Simulation summary

| Formula | Case | Functional | Remark | Result |
|---|---|---|---|---|
| slab model of the monoclinic Hf0.5Zr0.5O2 (100) surface (P21/c, free-standing, 6 cation layers) | alternately stacked Hf and Zr planes, NH replacing O at a coverage of 1 per 27 Å² cell on each face | r²SCAN+rVV10 | not checked against measurements | γ_surf (mean of both faces, relative to the crystal and free NH3 and H2O at 0 K) 2.7 J m⁻²; E − E_ref (ref.: bulk monoclinic P21/c with isolated NH3 and H2O at 0 K) 782.8 meV per cation; formation energy per NH replacing one O of the pristine slab, using NH3 and producing H2O (negative if favorable) 1.162 eV |
| Rh self-diffusion along the coincidence interface of Rh(111) with N-terminated WC-type TaN(0001) | lattices matched 16:13 by surface cells, in-plane rotation 13.9°, TaN lattice strained to fit by 1.5% and 1.5% | RPBE | the same calculation in r2SCAN missed its lab check; an idealized interface | v_Rh migration energy, [-101] direction 1.37 eV; v_Rh migration energy, [1-21] direction 1.37 eV |